Simulation summary

crystal, symmetry, system, method, remark, result
Mg2C3, C2/m, "N_C center (5-fold site), 1 out of 36", r2SCAN meta-GGA, -, cell length a 4.712 angstrom; b-axis length 4.663 angstrom; c-axis lattice parameter 5.112 angstrom; average distance from the dopant site to its nearest neighbor 1.284 angstrom; volumetric strain based on volume per atom 0.065 %
Hf4ZnAlN2, P-6m2, -, r2SCAN meta-GGA, -, N(E) within ~0.4 eV of EF 0.294 states/eV per atom
BaMgY2O5, Immm, "(100) surface, 5.6 Å film", HSE06 hybrid DFT, -, EA 1.49 eV
PdGeS, Pca21, -, HSE06 hybrid DFT, -, calculated energy gap 0.48 eV
Pd3Ag4, Immm, -, DFT (PBEsol), -, N(E) within ~0.2 eV of EF 0.364 states/eV per atom
Ni6Sb, P4/mmm, "Sb_Ni⁰ center (site 1 of 3), antimony-rich, 28 atoms/cell", r2SCAN+rVV10, -, formation enthalpy 0.32 eV
Pd4Ag3Te, I4/mmm, "Ag_Te⁰ center, 32-site supercell, all Δμ = 0 relative to the elemental phases", DFT (PBEsol), -, formation enthalpy 0.59 eV
purple plague (AuAl2), Fm-3m, "Mg_Al center, 3.12% Mg-doped", HSE06 hybrid DFT, doubtful, N(E) within ~0.4 eV of EF 0.307 states/eV per atom
ScCuSe2, P3m1, "(11-20) surface, 7.8 Å film", r2SCAN meta-GGA, -, EA 3.69 eV
Rb2SrCr2O8, R-3m, -, DFT (PBEsol), -, electron band mass 2.64 m_0
HfCuAl2, P4/mmm, "Ti_Hf center, 1 out of 8", HISS, -, N(E) within ~0.4 eV of EF 0.274 states/eV per atom
Zr2Ge, I4/mcm, -, MACE-MPA-0 (machine-learned potential), -, C44 87.14 GPa; ν (Hill average) 0.233; vL (polycrystal) 5.519 km s⁻¹; transverse sound velocity vt of the polycrystalline aggregate 3.255 km s⁻¹; elastic Debye temperature θD 394.6 K
KCuSe, P63/mmc, "(11-20) surface, 4.1 Å film", HSE06 hybrid DFT, -, EA 1.56 eV
CaLa5Au6, C2/m, "Ca_i⁰ center, 24-atom supercell", r2SCAN+SOC, -, N(E) within ~0.4 eV of EF 0.739 states/eV per atom
VSnS4, P2/c, "sheet, 2 layers", rVV10, -, highest spin magnetic moment among all atomic sites 0.889 Bohr magnetons
Ca3Mg7Zn2, C2/m, -, HSE06 hybrid DFT, -, N(E) within ~0.4 eV of EF 0.491 states/eV per atom
Y3ScO, R-3m, "C_O center, 1 out of 7", HSE06 hybrid DFT, -, N(E) within ~0.4 eV of EF 1.011 states/eV per atom
InSb, Cmcm, -, r2SCAN+rVV10, -, N(E) within ~0.4 eV of EF 0.376 states/eV per atom
SrCu2GeS4, P3221, "S_Cu⁰ center, 24-site supercell, all Δμ = 0 relative to the elemental phases", DFT-LDA, -, formation enthalpy 1.19 eV
Sr3Au2In7, C2/m, "(100) surface, 5.0 Å film", r2SCAN meta-GGA, -, work function 3.51 eV
CuFeSb, -, "(11-20)-oriented film, t ≈ 8 Å, outermost Cu atoms replaced with Pd", DFT (PBEsol), -, mean NN distance 2.479 angstrom; vertical height h between the lowest and highest atoms 6.476 angstrom; nearest-neighbour separation between a substitutional atom and the host film 2.570 angstrom
BiSbSeTe2, R-3m, "atomically thin sheet, 1L", r2SCAN+D4, -, directional harmonic mean hole mass ⟨1/mh*⟩⁻¹ 0.302 m_0
VTeSe4, C2/m, "atomically thin sheet, 2-layer slab", HSEsol, -, net magnetic moment μ 0.17 Bohr magnetons per atom
WNi2Co, Ama2, -, r2SCAN meta-GGA, "doubtful: the cells may be in different spin or electronic states, so their differences needn't come from the stated change", ΔEf 0.03 eV per atom
KAcCl4, P4/mmm, "v_Cl⁰ center, 24-atom supercell", r2SCAN+D3(BJ), -, net magnetic moment of the simulation cell (spin only) 1 Bohr magnetons; highest spin magnetic moment among all atomic sites 0.081 Bohr magnetons
Rb2ZrBr6, I4/m, "neutral Br vacancy (5-fold site), 36-atom cell, from the pure elements", r2SCAN+rVV10, -, formation enthalpy 3.62 eV
MnVP2O8F2, P-1, "O_i⁰ center, 28-atom supercell", r2SCAN meta-GGA, -, net magnetic moment of the simulation cell (spin only) 8 Bohr magnetons; highest spin magnetic moment among all atomic sites 3.433 Bohr magnetons
LaNiSb, P63/mmc, "(11-20) surface, 10.9 Å thick film", DFT (PBEsol), -, surface formation energy 1.24 J/m^2
Sc8Ta, I4/mmm, "H_i⁰ center, tantalum-rich, 27 atoms/cell", SCAN+rVV10, doubtful: it includes the strain energy of another functional's geometry, formation enthalpy -0.86 eV
La4SbTe7, P-4m2, "v_La⁰ center (next to 9 Te), 24-site supercell, all Δμ = 0 relative to the elemental phases", HSE06 hybrid DFT, doubtful: it includes the strain energy of another functional's geometry, formation enthalpy 6.47 eV
Sb5As3Se12, Pm, -, rev-vdW-DF2, -, directional harmonic mean hole mass ⟨1/mh*⟩⁻¹ 0.470 m_0; alloy formation enthalpy from the Pnma parent compounds Sb2Se3 and As2Se3 11.65 meV per atom
beta-ZnMoO4, -, "Sb_Mo center, 1 out of 4", SOGGA11, -, net magnetic moment of the simulation cell (spin only) 0.959 Bohr magnetons; highest spin magnetic moment among all atomic sites 0.154 Bohr magnetons